First-principles data

The initial uptake of tricarbonyl(trimethylenemethane)ruthenium with no inhibitor on adsorbate-free Ru(0001) compared to GaN(0001) with its top-layer Ga atoms fully covered by OH and H2O in a 3:1 ratio (precursor gas at 10 Pa) was studied in transition-state theory on r²SCAN+rVV10 (no better than guessing on published processes) (remark: this method missed its lab check on sticking probabilities; first steps on ideal surfaces, not a film's selectivity; the limits are for a further step that takes 1 s or no time; the slab has a lower form; this approach missed its lab check on selectivity; uptake on Ru(0001) may be too high), where its lower bound on log10(r_uptake on Ru(0001) / r_uptake on GaN) at 150 °C equals 14.5, its lower bound on log10(r_uptake on Ru(0001) / r_uptake on GaN) at 250 °C equals 12.7, its lower bound on log10(r_uptake on Ru(0001) / r_uptake on GaN) at 350 °C equals 11.4, its upper bound on log10 of the uptake-rate ratio, Ru(0001) to GaN, at 150 °C equals 18.4, its upper bound on log10 of the uptake-rate ratio, Ru(0001) to GaN, at 250 °C equals 16.1 and its upper bound on log10 of the uptake-rate ratio, Ru(0001) to GaN, at 350 °C equals 14.1.